Computed values

Compound  Space group  Case  Theory  Remark  Result
m-ZrO2  -  O self-interstitial neighboring Cl at the O position, charge +1, on the O site with 3 Zr at 2.05 to 2.16 Å, atom: Cl with 4 Zr at 2.45 to 2.93 Å and 10 O at 2.59 to 3.10 Å, part of the defect  r2SCAN ΔSCF  such values missed their lab check, which had only other elements  Cl 2p binding energy minus that of chlorine substituting for oxygen in charge state +1 -0.12 eV; Cl 2p initial-state CLS vs. Cl_O (q = +1) -0.08 eV; final-state screening term in ΔEB(Cl 2p) relative to Cl_O(q = +1) -0.04 eV
4H-SiC  No. 186  H at an interstitial site neighboring Cl at the C position, 4H polytype, charge 0, on the C site with 4 Si at 1.88 to 1.90 Å, atom: Cl with 4 Si at 2.21 to 2.61 Å, part of the defect  HSE06 ΔSCF on r2SCAN geometries  such values missed their lab check, which had only other elements  Cl 2p binding energy minus that of chlorine substituting for carbon in charge state +3 -1.91 eV
alpha-Al2O3  No. 167  H at an interstitial site neighboring Cl at the O position, charge 0, atom: Cl with 4 Al at 2.14 to 2.38 Å and 7 O at 2.64 to 2.76 Å, part of the defect  r2SCAN ΔSCF  such values missed their lab check, which had only other elements  Cl 2p binding energy minus that of chlorine substituting for oxygen in charge state +1 -0.55 eV; Cl 2p initial-state CLS vs. Cl_O (q = +1) -0.52 eV; final-state screening term in ΔEB(Cl 2p) relative to Cl_O(q = +1) -0.03 eV